First-principles data

r2SCAN+rVV10 gives octafluorocyclobutane adsorbed on bare rutile SnO2(110) (coverage 0.78 per nm², intact) a shortest bond from adsorbate F to surface Sn of 2.57 angstrom and a maximum adsorption-induced C–F bond length change of 0.032 angstrom.